{"compound": "Ni2CuZn4", "space_group": "I4/mmm", "method": "DFT (LDA)", "volume per atom [Å³/atom]": 12.6}
{"compound": "TaSn2", "space_group": "I4/mcm", "method": "WC", "density of states within about 0.4 eV of the Fermi energy [states/eV per atom]": 0.562}
{"compound": "Au2CuSbS4", "space_group": "I-42m", "method": "DFT (r2SCAN)", "E_form [eV atom⁻¹]": -0.06}
{"compound": "L12 Au3Cu", "system": "uniaxial strain ε = -4.5% along [111]", "method": "EAM (force field)", "lowest ω_opt(Γ) (< 0 if imaginary) [cm^-1]": 75.76}
{"compound": "InB4NAs4", "space_group": "R3m", "system": "-2.4% biaxial strain in the (10-10) plane", "method": "vdW-DF2", "energy relative to the unstrained structure [meV/atom]": 15.54, "mean in-plane stress σ_∥ (positive = tensile) [GPa]": -7.002}
{"compound": "HfTe", "space_group": "P-6m2", "method": "WC", "theoretical band gap E_g [eV]": 0.00}
{"compound": "BaIrZn3", "space_group": "I4mm", "method": "DFT-PBEsol", "volume per atom [Å³/atom]": 21.0}
{"compound": "InGaAl3As5", "space_group": "Imm2", "method": "DFT (LDA)", "reciprocal of the direction-averaged inverse hole effective mass [m_e]": 0.171}
{"compound": "MoPd8", "space_group": "I4/mmm", "method": "PET-OMat-S (machine-learned potential)", "C44 [GPa]": 98.71, "Voigt-Reuss-Hill Poisson ratio ν_VRH": 0.324, "longitudinal sound velocity v_l (polycrystalline) [km/s]": 4.906, "polycrystalline shear wave velocity [km/s]": 2.502, "Debye temperature from elastic wave velocities [K]": 337.0}
{"compound": "ordered ZnGePSb0.5As0.5", "space_group": "P1", "system": "(001) plane strained biaxially by +0.8%", "method": "MACE-MPA-0+D3(BJ) (machine-learned potential)", "remark": "without LO-TO splitting", "highest-frequency Γ mode without LO–TO splitting [cm^-1]": 349}
{"compound": "ordered ZrGa0.5Al1.5", "space_group": "R-3m", "method": "PET-MAD-S 1.6 (machine-learned potential)", "bulk modulus B_0 [GPa]": 111}
{"compound": "WRh", "space_group": "Pmma", "method": "HISS", "density of states within about 0.2 eV of the Fermi energy [states/eV per atom]": 0.582, "mean Fermi velocity ⟨v_F⟩ [10⁵ m/s]": 6.031}